We ran r²SCAN+rVV10//rev-vdW-DF2 on the reaction Ru(C6H6)(chd)* → Ru(cyclo[CCHCHCHCHCH])(chd)* + H* on Ru(0001) (chd: 1,3-cyclohexadiene) (remark: this method puts whole depositions too far uphill) and found that its ΔE of reaction with adsorbates at infinite separation is -2.58 eV.
When the reaction MoOF4 → MoOF3* + F* on bare Cu(111) (0.88 nm² cell) is calculated with r²SCAN+rVV10 (remark: not checked against measurements), the reaction energy before product desorption, relative to the separated reactants, with the surface annealed is -0.81 eV.
When the reaction AlClF* → AlF* + Cl* on Al-terminated Al3Ta(110) is calculated with optB88-vdW//rev-vdW-DF2 (remark: this method puts whole depositions too far uphill), the ΔE of reaction with adsorbates at infinite separation is 0.62 eV.
We ran RPBE//rev-vdW-DF2 on the reaction HF* + O* → OH* + F* on Ir(211) (remark: not checked against measurements) and found that its ΔE of reaction with adsorbates at infinite separation is -0.45 eV.